compound & symmetry & theory & result \\
\hline
C$_{8}$H$_{20}$N$_{2}$O$_{2}$Sn & Aea2 & r2SCAN+rVV10 & hole mass (along a) 1.7 m_e; hole mass (along c) 1.7 m_e; hole mass (along b) 5.0 m_e \\
K4ZnSi2O7 & P-1 & r2SCAN & hole mass (at 8° from [011]) 3.5 m_e; hole mass (at 21° from [110]) 16 m_e \\
AgPb$_{4}$O$_{4}$Cl & P4/n & r2SCAN+rVV10 & hole mass (in the ab plane) 2.1 m_e; hole mass (along c) 0.40 m_e \\
Na$_{3}$ScSb$_{2}$Te$_{6}$ & C2/m & r2SCAN+rVV10 & hole mass (at 3° from a) 0.15 m_e; hole mass (along b) 0.59 m_e; hole mass (at 3° from the normal to the ab plane) 1.1 m_e \\
La(CN$_{2}$)Br & P2$_{1}$/m & r2SCAN & hole mass (at 4° from a) 2.7 m_e; hole mass (along b) 6.9 m_e; hole mass (at 4° from the normal to the ab plane) 27 m_e \\
C$_{16}$H$_{11}$N$_{5}$S$_{2}$ & P$\bar{1}$ & r2SCAN+rVV10 & hole mass (along b) 5.5 m_e \\
KYZnSe$_{3}$ & Cmcm & r2SCAN+rVV10 & hole mass (along a) 0.27 m_e; hole mass (along b) 2.5 m_e; hole mass (along c) 2.8 m_e \\
Na4PbGe2S6 & C2 & r2SCAN & hole mass (at 11° from the normal to the ab plane) 0.55 m_e; hole mass (along b) 2.4 m_e; hole mass (at 11° from a) 2.6 m_e \\
C3H8AgN5O2 & #4 & r2SCAN+rVV10 & hole mass (along b) 3.6 m_e; hole mass (at 32° from [10−1]) 4.5 m_e; hole mass (at 14° from [101]) 6.3 m_e \\
Ca$_{2}$MnNbO$_{6}$ & P2$_{1}$/c & r2SCAN+U & hole mass (along b) 0.58 m_e; hole mass (along a) 0.64 m_e \\
magnesium ditantalate & Pmn2$_{1}$ & r2SCAN & hole mass (along b) 3.9 m_e; hole mass (along a) 3.9 m_e; hole mass (along c) 4.7 m_e \\
BaCdSbCl & P4/nmm & r2SCAN+rVV10 & hole mass (in the ab plane) 0.32 m_e; hole mass (along c) 4.7 m_e \\
LiAlP$_{2}$S$_{6}$ & C2/c & r2SCAN+rVV10 & hole mass (at 20° from a) 1.3 m_e; hole mass (at 20° from the normal to the ab plane) 2.5 m_e; hole mass (along b) 5.5 m_e \\
LiNi(SO4)F & P-1 & r2SCAN+U & hole mass (at 18° from the normal to the bc plane) 4.4 m_e; hole mass (at 14° from b) 7.7 m_e; hole mass (at 18° from c) 13 m_e \\
Sr$_{2}$Ag$_{2}$F$_{7}$ & C2/m & r2SCAN & hole mass (at 8° from a) 4.3 m_e \\
LaFe$_{2}$PaO$_{8}$ & I$\bar{4}$m2 & r2SCAN+U & hole mass (in the ab plane) 1.1 m_e; hole mass (along c) 4.7 m_e \\
C$_{28}$H$_{18}$N$_{6}$ & P$\bar{1}$ & r2SCAN+rVV10 & hole mass (along a) 1.6 m_e; hole mass (at 5° from [111]) 2.6 m_e; hole mass (at 11° from [01−1]) 37 m_e \\
Sr$_{3}$AsN & C2/m & r2SCAN+rVV10 & hole mass (at 8° from the normal to the ab plane) 0.16 m_e; hole mass (at 8° from a) 0.58 m_e; hole mass (along b) 0.77 m_e \\
Ca$_{3}$Ce$_{2}$ZrP$_{6}$ & C2/m & r2SCAN & hole mass (along b) 0.83 m_e; hole mass (along a) 0.84 m_e; hole mass (normal to the ab plane) 1.2 m_e \\
SrCaZnSbAs & Cmc2$_{1}$ & r2SCAN+rVV10 & hole mass (along a) 0.20 m_e; hole mass (along b) 0.47 m_e; hole mass (along c) 0.50 m_e \\
Li3Ge3P7 & P21/m & r2SCAN & hole mass (along b) 0.20 m_e; hole mass (at 4° from [10−1]) 1.1 m_e; hole mass (at 25° from [101]) 4.9 m_e \\
UP2O6F2 & P-3m1, no. 164 & r2SCAN+rVV10 & hole mass (in the ab plane) 14 m_e \\
Na$_{2}$TcI$_{8}$ & C2/m & r2SCAN+rVV10 & hole mass (along b) 0.56 m_e; hole mass (at 4° from c) 0.78 m_e; hole mass (at 4° from the normal to the bc plane) 5.8 m_e \\
PbFeO(BO3) & Pnma & r2SCAN+U & hole mass (along a) 5.0 m_e; hole mass (along c) 8.3 m_e; hole mass (along b) 9.6 m_e \\
CsRb3Np2S6 & C2/m & r2SCAN+rVV10 & hole mass (along b) 1.6 m_e; hole mass (at 29° from the normal to the ab plane) 2.3 m_e; hole mass (at 6° from [10−1]) 3.9 m_e \\
Cs$_{2}$TiSe$_{4}$ & C2/m & r2SCAN+rVV10 & hole mass (along b) 1.0 m_e; hole mass (at 8° from the normal to the ab plane) 4.0 m_e; hole mass (at 8° from a) 42 m_e \\
Ag$_{2}$F$_{5}$ & C2/m & r2SCAN & hole mass (along a) 0.48 m_e; hole mass (normal to the ab plane) 5.9 m_e; hole mass (along b) 17 m_e \\
YScO$_{2}$Se & P2$_{1}$/m & r2SCAN & hole mass (along b) 0.31 m_e; hole mass (at 17° from the normal to the ab plane) 2.0 m_e; hole mass (at 17° from a) 11 m_e \\
CaFeF5 & P21/c & r2SCAN+U & hole mass (along b) 4.1 m_e; hole mass (at 2° from the normal to the bc plane) 23 m_e \\
C$_{24}$H$_{34}$N$_{4}$NiS$_{4}$ & P$\bar{1}$ & r2SCAN+rVV10 & hole mass (along a) 11 m_e \\
Ba2CaGa2P4 & C2/m & r2SCAN+rVV10 & hole mass (at 8° from c) 0.51 m_e; hole mass (along b) 0.53 m_e; hole mass (at 8° from the normal to the bc plane) 3.1 m_e \\
C6H4Cl2CuN2S & P21/m & r2SCAN+rVV10 & hole mass (along a) 0.98 m_e; hole mass (along b) 31 m_e; hole mass (normal to the ab plane) 47 m_e \\